DFT results

- BiGaSe$_2$Te (space group P3m1), pressure: 0.5 GPa: LDA DOS within ~0.4 eV of E$_F$ 0.238 states/eV per atom
- Hf2Zr3Se10 (space group C2/m): GGA-PBE (remark: doubtful) DOS within ~0.4 eV of E$_F$ 0.339 states/eV per atom
- Nb$_4$AlC$_3$ MAX phase, +1.5% [1$\bar{1}$00] uniaxial strain: GGA-PBEsol DOS within ~0.4 eV of E$_F$ 0.290 states/eV per atom, strain-induced change in total energy 3.199 meV per atom, uniaxial stress (tension positive) 5.502 GPa
- HfZrC2 (space group Cm): r2SCAN+rVV10 DOS within ~0.4 eV of E$_F$ 0.129 states/eV per atom
- ZrWMo$_2$S$_8$ (space group Pmm2), +2% [100] uniaxial strain: optB88-vdW (remark: doubtful: the average over energy may be far from the value at the Fermi level itself, and can even change the other way) DOS within ~0.4 eV of E$_F$ 0.312 states/eV per atom
- Ga$_6$N$_5$P (space group P3m1), +2% equibiaxial strain in (0001): GGA-PBEsol DOS within ~0.4 eV of E$_F$ 0.041 states/eV per atom, strain-induced change in total energy 10.10 meV per atom, average in-plane stress (tensile positive) 6.263 GPa
- CoNiSi$_4$ (space group Imma): r²SCAN DOS within ~0.4 eV of E$_F$ 0.166 states/eV per atom, total energy with respect to the R$\bar{3}$m-ordered phase -1.843 meV per atom
- Cu2CdSnO4 (space group P312), +2% biaxial strain in the (10-10) plane: r²SCAN DOS within ~0.4 eV of E$_F$ 0.150 states/eV per atom
- RuIr$_3$O$_8$ (space group R$\bar{3}$), +3% equibiaxial strain in (11$\bar{2}$0): GGA-PBE (remark: doubtful) DOS within ~0.4 eV of E$_F$ 0.629 states/eV per atom
- Mg$_3$Si$_2$GeP$_6$ (space group P31m): r²SCAN DOS within ~0.4 eV of E$_F$ 0.167 states/eV per atom
- Hf$_6$TaB$_7$ (space group C2/m), fixed Hf$_6$TaC$_7$ cell: GGA-PBE DOS within ~0.4 eV of E$_F$ 0.434 states/eV per atom
- MnFe$_2$Ge (space group R$\bar{3}$m), +1.5% equibiaxial strain in (0001): GGA-PBE (remark: doubtful) DOS within ~0.4 eV of E$_F$ 0.805 states/eV per atom, largest local spin magnetic moment μ$_{spin}$ 2.567 μB, strain-induced change in total energy 7.169 meV per atom, average in-plane stress (tensile positive) 6.418 GPa